| Crystal | Space group | Case | Theory | Remark | Result | experiment |
|---|---|---|---|---|---|---|
| SiGe5N8 | Pm | S substituting for N (site 1 of 8), 1 in 16 | DFT-PBEsol | - | energy of substitution 3.11 eV | - |
| TlInTe5 | I-4 | - | PBE+D3(BJ) | - | longitudinal sound speed in the polycrystalline material 2.528 km s⁻¹; transverse elastic wave velocity in the polycrystal 1.521 km s⁻¹; Debye temperature from elastic constants 154.0 K | - |
| Janus SnSSe | P3m1 | 2D sheet, N = 4 layers | DFT (LDA) | doubtful | ionization potential (IP) 5.76 eV | - |
| AlCu | R-3m | (10-10) slab, 6.4 Å thick | DFT-PBE | - | density of states within about 0.2 eV of the Fermi energy 0.318 states/eV per atom | - |
| SnGeO4 | P2/c | neutral O vacancy (next to 1 Ge and 2 Sn), 24-atom cell, from the pure elements | r2SCAN+D3(BJ)-ATM | doubtful: it includes the strain energy of another functional's geometry | formation enthalpy 4.61 eV | - |
| Al6As5P | P31m | - | HSEsol | doubtful: it includes the strain energy of another functional's geometry | energy of mixing ΔE_mix (reference states: AlP and AlAs, both in space group P63mc) 1.787 meV/atom | - |
| Li3In | I4/mmm | neutral In vacancy, 32-site supercell | DFT-PBE | - | density of states within about 0.4 eV of the Fermi energy 0.388 states/eV per atom | - |
| CoNi2Si6 | P-3m1 | (10-10) slab, 6.5 Å thick | PET-OMat-S (machine-learned potential) | - | surface energy γ 1.49 J/m^2 | - |
| HfTa2NbC3 | R3m | neutral Ta vacancy (6-fold site), 28-atom cell | DFT-PBE | - | density of states within about 0.4 eV of the Fermi energy 0.360 states/eV per atom | - |
| InGa2Al2AsP4 | Cm | - | PBE+D3 | doubtful: it includes the strain energy of another functional's geometry | energy of mixing ΔE_mix (reference states: InGa2Al2As5 and InGa2Al2P5, both in space group Cm) 3.636 meV/atom | - |
| InScS3 | P63/mmc | (10-10) surface, 3.6 Å film | rev-vdW-DF2 | - | ionization potential (IP) 6.39 eV | - |
| PdNiSi2 | P21/m | (0 1 0) slab, 3.4 Å thick | DFT-PBE | - | surface energy γ 1.48 J/m^2 | - |
| Mg2SnGeO4 | Pm | - | DFT-PBE | - | mean electronic dielectric constant ε∞ 4.796; orientationally averaged refractive index in the long-wavelength limit 2.190 | - |
| MgCu2SiSe4 | Pmn21 | - | DFT-PBE | doubtful: it includes the strain energy of another functional's geometry | formation energy -0.52 eV atom⁻¹ | - |
| ScGe | Cmcm | (001) surface, 9.3 Å film | DFT-PBE | - | work function φ 3.74 eV | - |
| wurtzite HgSe | P63mc | (11-20) surface, 4.3 Å film | DFT-PBEsol | - | ionization potential (IP) 5.45 eV | HgSe (F-43m): ionisation energy 5.8 eV (photoelectric threshold) |
| BiSbTe3 | P2/m | - | PET-MAD-S 1.6+D3(BJ) (machine-learned potential) | - | lowest zone-center optical phonon frequency (negative if imaginary) 39.15 1/cm | - |
| 4H-silicon carbide | P63mc | (10-10) slab, 10.7 Å thick hydrogen-passivated film | DFT-PBE | - | ionization potential (IP) 4.99 eV | - |
| zirconia | Ccce | N-for-O substitution, -3.6% (110) epitaxial strain, dopant fraction 1/16 | DFT-PBE | - | total spin magnetic moment of the cell 1 μ_B | - |
| 1T-hafnium disulfide | P-3m1 | - | optB88-vdW | - | formation energy -1.80 eV atom⁻¹ | - |
| ordered WS1.5Se0.5 | P3m1 | neutral O in an interstitial position, 24-atom cell, μi = μi(pure element) | DFT-PBE | doubtful: it includes the strain energy of another functional's geometry | formation enthalpy 1.08 eV | - |
| RbNa2BO3 | Pmmn | Si-for-B substitution, 1/4 substitution | DFT-PBEsol | - | total spin magnetic moment of the cell 1 μ_B; maximum spin magnetic moment on a single atom 0.065 μ_B | - |
| In2ScAlO4 | P-3m1 | neutral Al-on-Sc antisite defect, 32-atom cell, μi = μi(pure element) | PW91 | doubtful: it includes the strain energy of another functional's geometry | formation enthalpy 1.21 eV | - |
| SrCu2As2 | I4/mmm | (1 0 0) slab, 8.3 Å thick | DFT (r2SCAN) | - | mean nearest-neighbor separation 2.527 angstrom; geometric slab thickness excluding atomic radii 6.557 angstrom; separation of the closest pair of atoms 2.356 angstrom | - |